DFT results

We ran DFT (LDA) on the (0001) face of Pu2TaRh9 (P-3m1) (6.8 Å thick film) and found that its mean density of states in a window of roughly ±0.2 eV centred on EF is 2.750 states/eV per atom.
When ordered AgGa0.5Al0.5O2 (I-4) is calculated with DFT-r2SCAN (remark: doubtful: the cell is unstable against strain in DFT), the polycrystalline shear modulus in the Voigt-Reuss-Hill approximation is 20.34 GPa, the VRH Young's modulus is 57.81 GPa, the C11 is 157.0 GPa, the C12 is 122.5 GPa, the C13 is 107.5 GPa and the C33 is 127.7 GPa.